DFT results

r²SCAN run on InGa5As5Sb [P3m1, no. 156], +2.4% biaxial strain parallel to (0001), zero out-of-plane strain finished: elastic strain energy = 13.19 meV atom⁻¹, half-trace of the in-plane stress tensor (compression negative) = 3.438 GPa
MACE-MPA-0 (machine-learned potential) run on ordered SrHf0.5Ti0.5O3 [I4/m, no. 87], ε_[110] = +2%, uniaxial finished: elastic strain energy = 3.725 meV atom⁻¹, uniaxial stress (tension positive) = 4.466 GPa
PET-MAD-S 1.6 (machine-learned potential) run on thortveitite-type cadmium pyrovanadate, -3.6% biaxial strain parallel to (001), zero out-of-plane strain finished: elastic strain energy = 24.03 meV atom⁻¹, half-trace of the in-plane stress tensor (compression negative) = -8.174 GPa
PET-MAD-S 1.6+D3(BJ) (machine-learned potential) run on ordered BiSbSe1.5Te1.5 [Cm, no. 8], (001) biaxial strain, ε = +3% finished: elastic strain energy = 7.416 meV atom⁻¹, half-trace of the in-plane stress tensor (compression negative) = 1.207 GPa